First-principles data

sapphire (aluminium oxide), yttrium on the aluminum site next to zinc on the aluminum site, charge 0, spin 1/2, about C1 symmetry, nucleus: Al with 6 O at 1.85 to 1.96 Å, 1.92 Å from the atom with the most spin by r2SCAN on HSE06 geometries -> ²⁷Al nuclear quadrupole coupling constant (NQCC) 3.00 MHz, Voronoi spin population of the atom -0.004 electrons
aluminium nitride, boron on the aluminum site next to zirconium on the aluminum site, charge 0, spin 1/2, about C1 symmetry, nucleus: Al with 4 N at 1.85 to 1.90 Å, 3.25 Å from the atom with the most spin by PBEsol on HSE06 geometries -> ²⁷Al nuclear quadrupole coupling constant (NQCC) 1.98 MHz, Voronoi spin population of the atom 0.011 electrons